Simulation summary

Formula	Symmetry	System	Functional	Remark	Result
Si–Si bond oxidation in SiF₃-SiH₂F (Si cluster model) by aqueous HO₂⁻	-	3 additional explicit water molecules, 1 M etchant, stepwise oxidation	LC-ωPBE-D3(BJ)/SMD//B3LYP-D4	this method missed its lab check	G_rel of the reactant complex (RC) at 25 °C, with the infinitely separated reactants set to zero 15.5 kJ/mol; Gibbs energy change at 25 °C on going from the separated reactants to transition state 1 (Si-O formation accompanied by 2 H transfers) 15.7 kJ/mol; Gibbs free energy of the first intermediate (adduct) relative to the separated reactants at 25 °C -81.3 kJ/mol; Gibbs energy of the second transition state relative to the separated reactants (Si-O forms, Si-O breaks and H transfer, 25 °C) -36.8 kJ/mol; ΔG_rel of the 2nd intermediate vs. free reactants (uncleaved bond), 25 °C -65.6 kJ/mol; Gibbs energy of the third transition state relative to the separated reactants (Si-O forming, Si-Si breaking, O-O breaking and H transfer, 25 °C) -12.9 kJ/mol
fluorinated rutile SnO₂ (110) facet with 9.3 × 10¹⁴ F atoms/cm²	-	reaction Sn* + 4 F* + 4 NH3(g) → Sn vacancy + Sn(NH2)4(g) + 4 HF(g) at a top Sn atom (originally bonded to 5 O and 1 F), A = 1.29 nm² per surface cell	r2SCAN+rVV10	this method missed its lab check on which materials etch; sensitive to the slab's thickness	overall reaction energy per removed atom 8.23 eV
amorphous multicomponent oxide with In, Ga and Zn cations in a mole ratio of 2:1:2	-	O atom (bonded to 2 Ga and 2 Zn; 2.71 Å from the defect) at interstitial H (charge -1; as H on metal; nearest metals Zn at 1.7 Å, Ga at 2.0 Å, Zn at 2.0 Å, Ga at 3.1 Å and Zn at 3.2 Å)	DFT-r2SCAN	not checked against measurements; a learned potential made the glass; usually not the lowest form at this charge; without the cell's charged background, about 0.2 eV higher per unit of positive charge; with the core hole its sign may differ	initial-state O 1s binding energy relative to the average for oxygen in the defect-free film 0.41 eV; initial-state chemical shift of the O 1s XPS binding energy from the same atom's defect-free value -0.06 eV
indium replacing one molybdenum atom 2.3 Å below the tetragonal MoSi₂(110) surface terminated by molybdenum and silicon	-	-	rev-vdW-DF2	-	z(In) − z(top atoms of clean surface) -1.78 Å; Δr(In) relative to the lattice site 0.53 Å; nearest In–Si separation 2.73 Å; nearest In–Mo separation 2.87 Å; QTAIM charge of In 0.39 e; maximum displacement of the host atoms 0.73 Å
slab model of the monoclinic Hf₀.₅Zr₀.₅O₂ (1̄11) surface (P21/c, free-standing, 6 cation layers)	-	Hf and Zr in alternate planes, bare, doped with 1 N for O and 1 F for O per 44 Å² cell, dopants in the second cation layer	r2SCAN+rVV10	not checked against measurements	shortest interatomic distance between F and N 2.54 Å; average bond vector change in regions remote from the dopants 0.00 Å
additional Cl atom in a-Ta₅₀Si₂₀N₃₀	-	in one cell, at the most stable site, with nearby atoms Ta 2.54, Ta 2.60, N 2.72, Ta 2.77, Ta 2.87, N 2.88, Ta 2.88, N 2.92 Å away, without zero-point energy	DFT-r2SCAN	not checked against measurements; a site's energy may be too low, if the glass itself settled; a most stable site has a host atom moved to another place, and a lower one may have been missed; a learned potential made the glass	solution energy per atom at the most stable site relative to Cl₂ gas -0.06 eV
clean (110) surface of InP	-	reaction H2S(g) → SH* + H* (dissociative adsorption; SH goes to the In atom and H to the P atom) at two top atoms that face each other across a trough (bare In and bare P), lateral cell size 1.47 nm²	HSE06-D3(BJ)//r2SCAN+rVV10	its k-points omit Γ, so the gap may be too wide	computed electronic gap of the thin slab model with its surface states prior to the reaction step 2.37 eV; slab HOMO energy vs. vacuum before reaction -5.83 eV; slab ε_LUMO referenced to the vacuum level (before reaction) -3.46 eV; computed energy gap of the thin slab including surface states at the reaction's saddle point 2.37 eV; computed E_gap (thin slab, incl. surface states, products adsorbed) 2.30 eV
non-crystalline In-Zn oxide of metal composition In:Zn = 1:1	-	O atom (bonded to 3 In; to 4 In without the defect; 3.77 Å from the defect) at an O vacancy (charge +2; the missing O was bonded to 3 In and 1 Zn; nearest metals Zn at 1.8 Å, In at 2.5 Å, In at 2.7 Å, In at 2.7 Å and Zn at 3.0 Å)	LAK on r2SCAN geometries	such values missed their lab check; a learned potential made the glass; includes a lasting rearrangement of the glass	C_Q(¹⁷O) 3.01 MHz
monoclinic ZrO2	P21/c	As on O's site, on the O site with 3 Zr neighbours at a mean 2.09 Å, net spin 1 μB at charge +6 and 0 μB at charge +5, in a metastable form at charge +5	DFT-HSE06	it has rearranged away from the named sites; one charge is never the lowest (negative U); an unsure charge correction; such energies were too low in their lab check	vertical PL energy, conduction band electron captured by the defect at q = +6 2.67 eV
reaction Co(tmeda)Cl2* → CoCl2* + tmeda* on Co/Si-terminated CoSi(100) precovered with 10.2 H per nm²	-	1.56 nm² cell, tmeda: tetramethylethylenediamine	optB88-vdW//rev-vdW-DF2	the same calculation in rev-vdW-DF2 missed its lab check on clean surfaces' barriers; the barrier may be too high, as the path starts above the reactants' lowest state; only an estimate, as no saddle converged	reaction barrier measured from the adsorbed reactant 0.85 eV; transition-state energy relative to the gas-phase reactant -0.51 eV
wurtzite AlN	P6₃mc	oxygen replacing nitrogen adjacent to zirconium replacing aluminum, charge -1, spin 1/2, about Cs symmetry, nucleus: Al with 4 N at 1.85 to 1.89 Å, 3.32 Å from the atom with the most spin, mean of 2 alike	DFT-HSE06	the isotropic part lacks core polarization	²⁷Al isotropic hyperfine coupling constant 23.6 MHz; ²⁷Al anisotropic hyperfine constant b (A∥ = a + 2b) 1.40 MHz
diffusion of the interstitial F in bulk CsCl-type NiAl	-	-	RPBE	not checked against measurements	migration energy barrier 0.30 eV
Al₂O₃ (amorphous, bare surface)	-	C atom (bonded to H and 2 C; one of 5 alike) of intact adsorbed aniline, θ = 0.90 nm⁻²	r2SCAN+rVV10	one small patch, and a learned potential made the glass	bond distance R(C–H) 1.08 Å; bonded C–C distance 1.39 Å; height above the topmost non-hydrogen atom of the adsorbate-free surface 2.0 Å
OH-bearing a-SiO₂ + 1.4 HF(ads)/nm² in a rearranged geometry	-	removal of one surface atom as H2O(g), A = 1.45 nm² per surface cell	RPBE//r2SCAN+rVV10	not checked against measurements; a rebuilt layer, which a real surface needn't reach; an upper bound; one patch of a glass that a learned potential made	energy cost of removal at the easiest site found, with any ligands abstracted from the surface 0.34 eV
amorphous multicomponent oxide with In, Ga and Zn cations in a mole ratio of 2:3:1	-	In atom (bonded to 6 O; 3.93 Å from the defect) at an O vacancy holding one H (charge +1; as H on metal; the missing O was bonded to 2 In, 1 Ga and 1 Zn; nearest metals Ga at 2.1 Å, In at 2.2 Å, Zn at 2.3 Å, In at 2.9 Å and Ga at 3.5 Å)	HSE06 on r2SCAN geometries	such values missed their lab check, which had only other elements; a learned potential made the glass	¹¹⁵In NQCC (C_Q) -167 MHz
reactant-side complex (gas-phase ligand exchange, RuCl₂(CO)₃ + Zn(C₂H₅)₂ → Ru(C₂H₅)Cl(CO)₃ + Zn(C₂H₅)Cl)	-	spin-zero state	ωB97X-D3(BJ)	-	Ru–Cl separation for the bond that undergoes scission in the reaction 2.37 Å; Mayer bond order for the ruthenium–chlorine bond that undergoes cleavage in the reaction 0.79; Zn–C separation for the bond that undergoes scission in the reaction 1.99 Å; Mayer bond order for the zinc–carbon bond that undergoes cleavage in the reaction 0.89; Ru-C internuclear distance for the bond formed in going from reactants to products 3.46 Å; Mayer bond order of the Ru–C bond formed in the reaction 0.00
decomposition of adsorbed Hf(NH₂)(HF)F₃ to adsorbed Hf(NH₂)F₃ and adsorbed HF on Hf/N-terminated HfN(100)	-	-	harmonic transition-state theory on optB88-vdW//rev-vdW-DF2	the same calculation in rev-vdW-DF2 missed its lab check on barriers; freeing the products takes more than this barrier; a reactant or product has no intact minimum	200 °C forward rate constant, log10(k/s⁻¹) 9.9; 300 °C forward rate constant, log10(k/s⁻¹) 10.4; 400 °C forward rate constant, log10(k/s⁻¹) 10.8
non-crystalline Ga-Zn oxide of metal composition Ga:Zn = 1:1	-	O atom (of a hydroxyl; neighbours Ga at 1.98 Å (which has 5 O), Zn at 1.98 Å (4 O), Zn at 2.00 Å (4 O); H at 1.019 Å; 1.02 Å from the defect) at interstitial H (charge +1; as a hydroxyl; nearest metals Zn at 2.3 Å, Ga at 2.3 Å, Zn at 2.4 Å, Ga at 2.6 Å and Ga at 2.6 Å), broadening width 1 eV, energies corrected to reproduce the experimental peak in ZnO	r2SCAN with a full core hole	such values missed their lab check; a learned potential made the glass	rising-edge energy at 0.25 Mb in the O K-edge absorption spectrum 534.03 eV; O K-edge absorption centroid position in the 528–548 eV window 540.03 eV; energy of the absorption maximum in the single-peaked O K-edge spectrum 538.7 eV
clean Si(100)-p(2×2) buckled-dimer surface after addition of 1.7 H atoms per nm²	-	recoil ejection of H from the surface, outermost H atom with 1 H-Si bond to the surface, recoil along the outward surface normal, 1.18 nm² cell, 0 K	DFT-r2SCAN	this method missed its lab check on differences between elements' cohesive energies	unrelaxed removal energy of neutral H (all atoms fixed) 3.49 eV
TaN	P6̄2m	interstitial helium diffusion, in a 1 bar helium atmosphere, along [001] where transport is fastest, solute assumed to remain dilute and form no compounds	r2SCAN + harmonic transition-state theory	not checked against measurements	base-10 logarithm of the permeability in atoms per meter per second at 100 °C -54.2; base-10 logarithm of the permeability in atoms per meter per second at 400 °C -23.0; base-10 logarithm of the permeability in atoms per meter per second at 800 °C -8.6
a-Ru₇₂Al₁₈O₁₀	-	quenched from the melt, no thermal motion	LDA + Kubo-Greenwood on PBEsol geometries	the same calculation in r2SCAN missed its lab check on glasses; its elements have begun to separate, so it may depend on the cell's size; a learned potential made the glass	electrical resistivity in the T → 0 limit 133 uOhm cm
amorphous multicomponent oxide with In, Ga and Zn cations in a mole ratio of 5:1:6	-	O atom (bonded to 1 In, 1 Ga and 1 Zn; to 1 In, 1 Ga and 2 Zn without the defect; 3.62 Å from the defect) at interstitial H (charge +1; as a hydroxyl; nearest metals Zn at 2.4 Å, Zn at 2.4 Å, In at 2.6 Å, Ga at 2.7 Å and In at 2.9 Å)	DFT-r2SCAN	such values missed their lab check; a learned potential made the glass; the sign means little, as η is near 1	C_Q(¹⁷O) 3.42 MHz; electric-field-gradient (EFG) asymmetry η 0.97
interstitial hydrogen near the Al₂O₃/Si(001) heterointerface	-	3.7 Å on the Si side of interface 1, the top Si(001) face under Al₂O₃, coordinated by 2 Si at charge +1 and by 1 Si at charge -1	DFT-HSE06	one site in one model; its depth differs with its charge	total spin moment in charge state +1 0.00 μ_B; nearest-neighbour distance of the H atom (H–Si), q = +1 1.585 Å; net atomic charge on the H atom from IAO population analysis, charge state +1 -0.10 e
rock-salt MgO	-	boron replacing magnesium adjacent to scandium replacing magnesium, charge -1, spin 1/2, about Cs symmetry, nucleus: B with 1 O at 1.37 Å, 2 Mg at 2.33 Å and 1 Sc at 2.38 Å, part of the defect and with the most spin	DFT-HSE06	-	nuclear quadrupole coupling constant of ¹¹B 4.16 MHz; EFG asymmetry (Vxx − Vyy)/Vzz 0.23; integrated spin magnetization in the atom's Voronoi volume 0.581 electrons; s contribution to the site's PAW-sphere spin magnetisation 0.057 electrons; l = 1 component of the spin population in the atom's PAW sphere 0.262 electrons
polar orthorhombic (Pca21) Hf0.5Zr0.5O2 with Ba on 3.12% of the cation sites and compensating vacancies on 1.56% of the O sites	-	clamped to the polar phase's (001) plane at +3% biaxial strain, in its own lowest orientation, one quasi-random Zr16Hf15BaO63 cell	DFT-PBEsol	not checked against measurements	smallest pseudocubic lattice constant 4.954 Å; intermediate-length cell edge in the pseudocubic setting 5.188 Å; long-axis lattice parameter of the pseudocubic cell 5.420 Å
gas-phase dissociative ionization e⁻ + Pt(OH)(hfac) → Pt(OH)⁺ + hfac + 2 e⁻	-	hfac: hexafluoroacetylacetonato	PBE0-D3(BJ)//ωB97X-D3(BJ)	not checked against measurements	thermochemical reaction threshold ΔE(0 K) 12.74 eV
the reaction Pt(CH3)(CO)2* → Pt(CO)2* + CH3* on Pt(111)	-	-	optB88-vdW//rev-vdW-DF2	this method puts whole depositions too far uphill; a ligand is bound by another atom than usual	energy of reaction with all species adsorbed separately -0.22 eV
amorphous multicomponent oxide with In, Ga and Zn cations in a mole ratio of 1:3:2	-	Zn atom (bonded to 4 O; 3.67 Å from the defect) at interstitial H (charge -1; as H on metal; nearest metals Zn at 1.7 Å, Zn at 1.7 Å, Ga at 2.6 Å, Ga at 3.0 Å and Zn at 3.6 Å)	DFT-r2SCAN	such values missed their lab check; a learned potential made the glass; usually not the lowest form at this charge	⁶⁷Zn NMR quadrupolar coupling parameter C_Q 24.7 MHz; electric-field-gradient (EFG) asymmetry η 0.36
amorphous multicomponent oxide with In, Ga and Zn cations in a mole ratio of 10:1:1	-	O atom (of a hydroxyl; neighbours Zn at 1.93 Å (which has 5 O), In at 2.08 Å (6 O); H at 0.996 Å; 1.0 Å from the defect) at interstitial H (charge +1; as a hydroxyl; nearest metals In at 2.6 Å, In at 2.6 Å, Zn at 2.7 Å, In at 2.8 Å and In at 3.3 Å)	LAK ΔSCF on r2SCAN geometries	a learned potential made the glass; without the cell's charged background, about 0.2 eV higher per unit of positive charge	O 1s binding energy relative to the average for oxygen in the defect-free film 1.01 eV
SiH₂I₂ on NbSi₂(101̄2) with Si termination and an I precoverage of 5.2 per nm²	-	lateral cell area: 1.53 nm²	optB88-vdW//rev-vdW-DF2	the same calculation in rev-vdW-DF2 missed its lab check on clean surfaces; the surface itself rearranges	adsorption energy, with more negative values meaning stronger binding -0.83 eV
cubic Y₂O₃	-	cobalt replacing yttrium, 6-fold O-coordinated Y site, mean distance 2.28 Å, total magnetic moment 3 μB for q = -1 and 2 μB for q = -2, metastable configuration for q = -1	DFT-HSE06	-	ε(−/2−) − Ev 4.95 eV; Ec − ε(−/2−) 0.70 eV
single zinc adatom at an A-type step, with its square microfacet, on Ir(111)	-	-	transition-state theory on RPBE with r2SCAN+rVV10's prefactor	the same calculation in r2SCAN+rVV10 missed its lab check on barriers	per-path rate constant for adatom hopping on the terrace at 25 °C 4.6e+10 s⁻¹; per-path rate constant for adatom hopping on the terrace at 100 °C 9.9e+10 s⁻¹